crystal  symmetry  case  theory  remark  result
orthorhombic CrWO4  Cmmm  bismuth incorporated on the tungsten sublattice, 1 in every 4 substituted  WC  not the ground state; doubtful: it includes the strain energy of another functional's geometry  substitutional energy 3.95 eV
Rb3O4F  I4/mmm  (100) surface, 6.1 Å film  HSEsol  -  workfunction 4.14 eV